DFT results

Calculations on an unsupported (101) nanosheet comprising 6 cationic layers of t-Hf0.5Zr0.5O2 (P42/nmc) (indexed on a 3.6 × 3.6 × 5.2 Å cell, Hf and Zr in alternate planes, with 2 H2O taken up on each face, doped with 2 Y for Hf and 1 O vacancy per 45 Å² cell, dopants in the middle layers) with LDA on r²SCAN+rVV10 geometries (remark: not checked against measurements) yield a dissolution energy of bixbyite Y2O3 with displaced host cations forming monoclinic HfO2 of -0.369 eV per Y. With PBEsol on r²SCAN+rVV10 geometries, we obtain for a free-standing (-111) slab of monoclinic (P21/c) ZrO2 with 6 cation layers (both faces carrying 2 H2O each, Y-doped (2 Y for Zr, 1 V_O) per 44 Å² cell, dopants in the outermost cation plane) (remark: not checked against measurements) a dissolution energy of bixbyite Y2O3 with displaced host cations forming monoclinic ZrO2 of -0.169 eV per Y.